DFT results

Compound  System  Functional  Remark  C_Q(¹⁷O) [MHz]
a-InGaZnO4 (cooling rate 3 K/ps)  O atom (bonded to 2 In and 1 Ga; 3.20 Å from the defect) at interstitial H (charge -1; as H on metal; nearest metals In at 1.8 Å, Ga at 2.7 Å, Zn at 2.9 Å, Ga at 2.9 Å and In at 2.9 Å)  HSE06 on r2SCAN geometries  such values missed their lab check; a learned potential made the glass; usually not the lowest form at this charge; includes a lasting rearrangement of the glass  5.63
amorphous In-Ga-Zn oxide (In:Ga:Zn = 2:1:1)  O atom (bonded to 3 In and 1 Zn; 2.77 Å from the defect) at interstitial H (charge +1; as a hydroxyl; nearest metals In at 2.6 Å, In at 2.8 Å, In at 2.8 Å, In at 3.0 Å and Ga at 3.1 Å)  HSE06 on r2SCAN geometries  such values missed their lab check; a learned potential made the glass  4.04
amorphous 10:1:1 indium-gallium-zinc oxide  O atom (bonded to 3 In and 1 Zn; 3.36 Å from the defect) at interstitial H (charge -1; as a hydroxyl; nearest metals In at 2.6 Å, Ga at 2.7 Å, In at 2.7 Å, In at 3.1 Å and Zn at 3.2 Å)  LAK on r2SCAN geometries  such values missed their lab check; a learned potential made the glass; metals trap two of the electrons, and in HSE06 such forms are almost never as stable as charge +1; includes a lasting rearrangement of the glass  2.47